crystal; space group; system; theory; remark; result
GaAlS3; C2/m; -; r²SCAN; doubtful: it includes the strain energy of another functional's geometry; enthalpy of formation -0.95 eV/atom
ordered AlAs0.5Sb0.5 (11-20); R3m, rhombohedral; 8.5 Å slab; PBE0@PBE; -; E_vac − E_CBM 3.60 eV
CoCu; P-6m2; (11-20) surface, 6.1 Å film; GGA-PBEsol; -; surface energy σ 2.30 J/m2
WMoSe4; Pmmn; sheet, 2 layers; PET-OMat-S+D3(BJ) (machine-learned potential); -; cleavage energy Ecl 0.57 J/m2
Zr2CSe; R-3m, rhombohedral; -; GGA-PBE; -; "density of states N(E) averaged over approximately EF ± 0.2 eV 0.296 states/eV per atom; ⟨vF⟩ 3.622 10⁵ m/s"
Mg2ZnS3; Immm; Au substituting for Zn, 1 in 5; GGA-PBE; -; "theoretical largest eigenvalue gap in the neighborhood of the Fermi level 0.515 eV; theoretical HOMO-LUMO gap 0.000 eV"
HfSn3S8; Cm; neutral S vacancy (site 1 of 8), 24-atom cell; HSE; -; "theoretical largest eigenvalue gap in the neighborhood of the Fermi level 0.325 eV; theoretical HOMO-LUMO gap 0.063 eV; cell spin magnetic moment 0.001 μ_B; largest local magnetic moment (spin contribution) 0.001 μ_B"
Pt2Sn3 (0001); P63/mmc, hexagonal; 19.5 Å slab; GGA-PBE; doubtful: it includes the strain energy of another functional's geometry; surface energy σ 0.66 J/m2
ordered Al0.2Sc0.8N (100); I4/m, tetragonal; 3.5 Å slab; GGA-PBEsol; -; valence band maximum below the vacuum level 3.89 eV
ordered Ta0.5Nb0.5C; -; (10-10) slab, thickness ≈ 8 Å, Ge substituted for the outermost C; r²SCAN; -; density of states N(E) averaged over approximately EF ± 0.2 eV 0.637 states/eV per atom
Ge3BrI5; P3m1; neutral Br vacancy, 36-atom cell; DFT-LDA; doubtful: the moment doesn't fit the electron count, so bands are partly filled on this k-mesh; "cell spin magnetic moment 0.777 μ_B; largest local magnetic moment (spin contribution) 0.173 μ_B"
nickel selenide (NiSe); R3m, rhombohedral; (11-20) surface plane, 9.8 Å slab; GGA-PBEsol; -; theoretical energy band gap 0.00 eV